trigonal BiCd4AsCl2 in P3m1, trigonal, 1/1 SL by PET-MAD-S 1.6 (machine-learned potential) -> volume 31.8 Å³ per atom
tetragonal LiAgTi2 in P4mm, tetragonal by GGA-PBE -> density 5.024 g/cm³, mean distance to the nearest neighbour 2.776 Å, lattice constant a 2.899 Å, lattice constant c 8.277 Å, mean distance from Li to its 14 nearest neighbours 3.105 Å
B2NP in R3m by LDA -> computed band gap 0.23 eV
BiSbSe3, ultrathin sheet, double layer, interlayer rotation 180°, Se–Se eclipsed across the interface by PBE+D3(BJ) -> binding energy of the two layers 0.220 J/m²
YTaSiGe in Pc, 2 + 2 superlattice by MACE-MPA-0 (machine-learned potential) -> bulk modulus 135 GPa
L12-ordered PtFe3 by rSCAN -> density of states within about 0.4 eV of the Fermi level 0.864 states/eV per atom, spin polarisation near the Fermi level -70.27 %, largest spin moment on one atom 2.946 μB [measured: ordered moment 2.7 μB (ordered fcc, for Fe)]
tetragonal ordered EuS0.5Te0.5 in P4/mmm, tetragonal by r²SCAN+rVV10 -> computed band gap 0.00 eV
tetragonal Fe2PtNi in P4/mmm, tetragonal, 2/2 SL by GGA-PBE -> largest spin moment on one atom 2.859 μB
VS2, ultrathin sheet by LDA -> net moment 0.00 μB per atom
trigonal WSeS in P-3m1, trigonal, 2/2 SL by optB88-vdW -> mean electron mass 0.58 electron masses
SnSSe, ultrathin sheet, double layer, interlayer rotation 180°, S–S eclipsed across the interface by PBE+D3(BJ) -> lattice constant a 3.742 Å, mean distance to the nearest neighbour 2.638 Å, height between the outermost atoms 9.067 Å, spacing of the two layers' centres 5.988 Å
MgSiS3, ultrathin sheet, bilayer, parallel stacking, S above subsurface S by LDA -> computed band gap 0.00 eV
monoclinic ordered PtGe0.25Si0.75 in Pm, monoclinic by GGA-PBEsol -> density of states within about 0.4 eV of the Fermi level 0.248 states/eV per atom
rhombohedral PbSnPt3TeS in R3m, rhombohedral, 1/1 SL by MACE-MPA-0 (machine-learned potential) -> elastic constant C11 45.55 GPa, elastic constant C12 51.41 GPa, elastic constant C13 48.34 GPa, elastic constant C33 103.3 GPa, elastic constant C44 -5.27 GPa, highest zone-centre vibration of the computed cell 348.8 cm⁻¹
rhombohedral ordered Sc0.5Ga0.5YN2 in R-3m, rhombohedral by AM05 -> hole mass (harmonic mean over directions) 0.556 m_e
tetragonal PbGeSn2S2Se2 in P4/mmm, tetragonal, 1/1 SL by GGA-PBE -> energy of formation -0.36 eV per atom